## m-hafnium oxide, Cr_Hf, charge 0, spin 1, about C1 symmetry, nucleus: O with 1 Cr at 1.80 Å and 2 Hf at 2.14 to 2.18 Å, 1.8 Å from the atom with the most spin
DD-PBE0 on HSE06 geometries results
¹⁷O Fermi contact term: 5.58 MHz
axial component of the ¹⁷O hyperfine tensor, (A∥ − A_iso)/2: -6.20 MHz
eQV_zz/h at the ¹⁷O nucleus: -3.16 MHz
site spin magnetisation (Voronoi-cell integration): -0.033 electrons

## α-quartz silica, O_i, charge -1, spin 1/2, about C1 symmetry, nucleus: O with 2 Si at 1.59 to 1.62 Å, 4.45 Å from the atom with the most spin
HSE results
¹⁷O Fermi contact term: -8.30 MHz
axial component of the ¹⁷O hyperfine tensor, (A∥ − A_iso)/2: -2.23 MHz
eQV_zz/h at the ¹⁷O nucleus: -5.92 MHz
EFG asymmetry (V_xx − V_yy)/V_zz: 0.04
site spin magnetisation (Voronoi-cell integration): 0.012 electrons
site-projected net spin of s character (PAW sphere): 0.001 electrons